Calculations on Al₂Cd₂Y (I4/mmm, no. 139) with r2SCAN yield a cell volume per atom of 22 Å³ per atom.
With HSE06, we obtain for Al₃In₃As₄P₂ (Cm, no. 8) (pressure: 1 GPa) a theoretical band gap of 1.7 eV.